We ran r2SCAN on CuFeAlS4 (P4122) and found that its mean Bader effective charge QB of Cu is 0.61 e, its mean Bader effective charge QB of Fe is 1.11 e, its mean Bader effective charge QB of Al is 2.36 e and its mean Bader effective charge QB of S is -1.02 e. When BaCoV2O8 (P-3) is calculated with r²SCAN+U, the electron mass m* in the basal (ab) plane is 14 m0 and the c-axis electron effective mass is 15 m0. We ran r2SCAN on K2ZnSn (Cmcm) and found that its m*_DOS (electrons) is 1.2 m0, its effective density of states for electrons at T = 300 K is 3.1e+19 cm⁻³, its ΔE to next CB is 0.62 eV, its effective mass of holes is 0.91 m0, its mdh* is 0.98 m0 and its effective density of states in the valence band at 300 K is 2.4e+19 cm⁻³. We ran HSE06 on cubic IKO6Ra2 (Fm-3m) and found that its calculated band-gap energy is 4.69 eV. When triclinic C11H12Cl3NO3 (P-1) is calculated with r²SCAN+rVV10, the energy separation between the two highest valence bands is 0.14 eV. When LiVO2(TeO3) (P212121) is calculated with r2SCAN, the bulk elastic modulus is 40 GPa. We ran r2SCAN on tetragonal HfNb2Re3 (P4/mmm) and found that its main component Vzz of the EFG tensor at Hf is 0.77 ×10²¹ V/m², its asymmetry parameter of the electric field gradient at Hf is 0.00, its abs(CQ) for Hf is 62.8 MHz, its highest Hf NQR frequency is 13.5 MHz, its main component Vzz of the EFG tensor at Nb is -0.19 ×10²¹ V/m² and its asymmetry parameter of the electric field gradient at Nb is 0.00. We ran r2SCAN on FeNi2ZnN (P4/mmm) (remark: metallic, and in good metals electrons carry most of the heat) and found that its ratio of bulk to shear moduli (K/G) is 2.41, its speed of longitudinal sound waves is 6.20 km/s, its transverse sound velocity is 3.21 km/s, its Debye velocity is 3.59 km/s, its Debye temperature is 486 K and its κ_min is 1.5 W/mK. We ran r2SCAN on orthorhombic AlMg4Sr (Pmma) and found that its bulk elastic modulus is 34 GPa. We ran r2SCAN on NiPtGa4 (P4/mmm) and found that its modulus of rigidity is 34.9 GPa, its modulus of elasticity is 96.1 GPa, its Poisson's ratio (μ) is 0.38, its crystallographic density Dx is 9.15 g/cm³, its K is 128 GPa and its universal anisotropic index is 0.34. When monoclinic GeRhV2 (P21/m) is calculated with r2SCAN, the ΔHf is -0.44 eV atom⁻¹. We ran r²SCAN+U on Ca2FeAl2Si3O12(OH) (P21/m) and found that its ratio of bulk to shear moduli (K/G) is 1.85, its speed of longitudinal sound waves is 7.72 km/s, its transverse sound velocity is 4.33 km/s, its Debye velocity is 4.81 km/s, its Debye temperature is 655 K and its κ_min is 1.9 W/mK. We ran r2SCAN on Mg11Cu4In9 (Cmmm) and found that its mean Bader basin volume V_Bader of Mg is 7.1 Å³, its mean Bader basin volume V_Bader of Cu is 25.5 Å³ and its mean Bader basin volume V_Bader of In is 34.3 Å³. When tetragonal BaY2Zn3 (P4/mmm) is calculated with r2SCAN, the Ba 5d projected DOS at the Fermi level (states/eV per Ba atom) is 0.66, the Y 4d projected DOS at the Fermi level (states/eV per Y atom) is 1.21 and the Zn 3d projected DOS at the Fermi level (states/eV per Zn atom) is 0.013. When cubic Na3PSe4 is calculated with r2SCAN, the energy separation between the two highest valence bands is 0.00 eV. When triclinic C15H14BrCuN3O2 (P-1) is calculated with r²SCAN+rVV10, the mean atomic volume is 10.5 Å³/atom.